Calculated properties

[HSE06 ΔSCF] amorphous SiO2 on β-Ga2O3(-201), Ga atom (bonded to 5 O at 1.82 to 2.16 Å; 0.4 Å into the β-Ga2O3 from the interface) in a stack (remark: atoms' shifts narrowly missed their lab check; one small model of the interface): E_B(Ga 2p) − mean E_B(Ga 2p, β-Ga2O3 interior) = -0.51 eV
[r2SCAN] HfO2 (polar orthorhombic Pca2₁) doped with Nd on 12.5% of the cation sublattice and charge-balanced by vacancies on 3.12% of O sites, no applied stress, random alloy modelled by one Hf28Nd4O62 SQS, single-domain, axis convention: 1 the longest axis, 3 parallel to P on the fluorite-referenced branch (remark: not checked against measurements; the polar phase is strongly distorted): e33 = -0.45 C/m², e31 = -0.52 C/m², e32 = -0.65 C/m², e15 = 0.12 C/m², e24 = 0.67 C/m²
[ωB97X-D3(BJ)] gaseous NOI⁺, doublet, cation of: iodooxonitrogen: ZPE correction = 0.170 eV
[LDA on r²SCAN+rVV10 geometries] free-standing (100) slab of polar orthorhombic (Pca21) Hf0.5Zr0.5O2 with 6 cation layers, polar axis c, Hf and Zr in alternate planes, 1×2 cell, bare, doped with 1 La for Hf and 1 interstitial H per 51 Å² cell, dopants in the middle layers (remark: not checked against measurements): dissolution energy of hexagonal La2O3 together with H2O (displaced host cations form monoclinic HfO2) = 0.232 eV per La